Calculated properties

Hf3PtS4Te4 (P2/m, #10); r2SCAN+D3(BJ)-ATM; heat of formation: -1.0 eV per atom
Mg4GaSn (P4/mmm, #123); DFT (PBEsol); heat of formation: -0.1 eV per atom
Cs2SiH2F4 (C2/m, #12); optB88-vdW; heat of formation: -2.4 eV per atom
TiV3C2P2 (P3m1); DFT (LDA) (remark: doubtful: it includes the strain energy of another functional's geometry); heat of formation: -0.9 eV per atom
L12 TaRh3; optPBE-vdW (remark: doubtful: it includes the strain energy of another functional's geometry); heat of formation: -0.6 eV per atom
SnPb2Ge2Si (Cm, #8); SevenNet-l3i5 (machine-learned potential) (remark: doubtful: it relaxed to a cell whose proportions differ from the given one's by over 8%); heat of formation: 0.2 eV per atom
Al5N2PAs2 (Imm2, #44); DFT (PBEsol); heat of formation: -0.6 eV per atom
Zr4CN3 (P-3m1); DFT (LDA) (remark: doubtful: it includes the strain energy of another functional's geometry); heat of formation: -1.8 eV per atom
BaCa2MgSn2O8 (P-3); DFT (PBEsol); heat of formation: -2.3 eV per atom
PdPt5Cu4 (P2/m, #10); hybrid DFT (HSE06); heat of formation: -0.1 eV per atom
CsTl2NbTe2Se2 (Fmm2, #42); PET-OMat-S (machine-learned potential); heat of formation: -0.7 eV per atom
CaIrAl3Ga3 (P4mm); SCAN+rVV10 (remark: doubtful: it includes the strain energy of another functional's geometry); heat of formation: -0.5 eV per atom
Cu3AgCd2Si2S4Te4 (C2, #5); hybrid DFT (HSE06); heat of formation: -0.4 eV per atom
YZrGe (P4/nmm, #129); vdW-DF-cx (remark: doubtful: it includes the strain energy of another functional's geometry); heat of formation: -0.8 eV per atom
BaIr2 (P4332, #212); r2SCAN+SOC; heat of formation: -0.4 eV per atom
MnPtSe4 (C2/m), sheet, 1 layer; TM (remark: not the ground state; doubtful: it includes the strain energy of another functional's geometry); heat of formation: -0.4 eV per atom
CaPtP (P63/mmc, #194); DFT (PBEsol); heat of formation: -1.1 eV per atom
ordered In0.6Al0.4P (Cm, #8); DFT (PBEsol); heat of formation: -0.4 eV per atom
HgZn4S3Se2 (Imm2, #44); DFT (PBEsol); heat of formation: -0.6 eV per atom
Mg4Cd4S4TeSe3 (I4/mmm, #139); hybrid DFT (HSE06); heat of formation: -0.9 eV per atom
Bi2Sb4S4Te5 (Cm, #8); optPBE-vdW (remark: doubtful: it includes the strain energy of another functional's geometry); heat of formation: -0.2 eV per atom
SrMgZnCuSi2 (C2/m, #12); DFT (r2SCAN); heat of formation: -0.3 eV per atom
BaSrIrBiO6 (P1, #1); DFT (PBEsol); heat of formation: -1.8 eV per atom
Mg2LaPd (Cmcm, #63); PET-MAD-S 1.6 (machine-learned potential); heat of formation: -0.6 eV per atom